When NiZn6 [Cmcm] is calculated with r²SCAN, the shear modulus is 43.7 GPa, the Young's modulus is 115 GPa, the Poisson ratio is 0.31, the density is 7.72 g/cm³, the hydrostatic bulk modulus is 100 GPa and the universal anisotropy index is 0.49. When ZrMoC2 [R-3m] is calculated with r²SCAN, the shear modulus is 200 GPa, the Young's modulus is 488 GPa, the Poisson ratio is 0.22, the density is 7.62 g/cm³, the hydrostatic bulk modulus is 289 GPa and the universal anisotropy index is 0.14. We ran r²SCAN on terlinguaite (Hg2OCl) and found that its shear modulus is 18.3 GPa, its Young's modulus is 49.3 GPa, its Poisson ratio is 0.35, its density is 9.05 g/cm³, its hydrostatic bulk modulus is 53.9 GPa and its universal anisotropy index is 0.86. In experiments on it, the density is 9.31 g/cm³ (terlinguaite, X-ray). We ran r²SCAN on Sc4CoCu2 [Cmmm] and found that its shear modulus is 42.8 GPa, its Young's modulus is 109 GPa, its Poisson ratio is 0.27, its density is 4.72 g/cm³, its hydrostatic bulk modulus is 80.5 GPa and its universal anisotropy index is 0.43. We ran r²SCAN on alluaudite-type NaCu4(AsO4)3 and found that its shear modulus is 37.9 GPa, its Young's modulus is 98.9 GPa, its Poisson ratio is 0.30, its density is 4.77 g/cm³, its hydrostatic bulk modulus is 69.1 GPa and its universal anisotropy index is 2.3. We ran r2SCAN+rVV10 on Ba2WS5 [I4mm] and found that its shear modulus is 21.6 GPa, its Young's modulus is 54.9 GPa, its Poisson ratio is 0.27, its density is 4.75 g/cm³, its hydrostatic bulk modulus is 40.2 GPa and its universal anisotropy index is 0.10. We ran r²SCAN on BiNiTe [Pmn21] and found that its shear modulus is 37.3 GPa, its Young's modulus is 97.0 GPa, its Poisson ratio is 0.30, its density is 9.38 g/cm³, its hydrostatic bulk modulus is 80.2 GPa and its universal anisotropy index is 0.20. We ran r2SCAN+U on K6Na2MnW6O24·12H2O [R-3m] and found that its shear modulus is 12.1 GPa, its Young's modulus is 32.8 GPa, its Poisson ratio is 0.35, its density is 3.77 g/cm³, its hydrostatic bulk modulus is 36.2 GPa and its universal anisotropy index is 0.37.